Simulation summary

According to r2SCAN on HSE06 geometries, Be_B in h-boron nitride (at the measured lattice, charge 0, spin 1/2, about C2v symmetry, nucleus: N with 3 B at 1.44 to 1.45 Å, 4.24 Å from the atom with the most spin) (remark: in a test radical the isotropic part was over 25% off the all-electron value) has an isotropic ¹⁴N hfcc of 3.33 MHz and a nitrogen-14 anisotropic hyperfine parameter (A∥ − a)/2 of 2.77 MHz.
At the DD-PBE0 on HSE06 geometries level, Fe_Al in AlN (aluminum nitride) (charge -1, spin 2, about Cs symmetry, nucleus: N with 3 Al at 1.84 to 1.85 Å and 1 Fe at 2.04 Å, 2.04 Å from the atom with the most spin, mean of 2 alike) shows an isotropic ¹⁴N hfcc of 1.80 MHz, a nitrogen-14 anisotropic hyperfine parameter (A∥ − a)/2 of 0.45 MHz, a ¹⁴N quadrupole coupling constant e²qQ/h of -0.10 MHz and a Voronoi spin population of the atom of 0.062 electrons.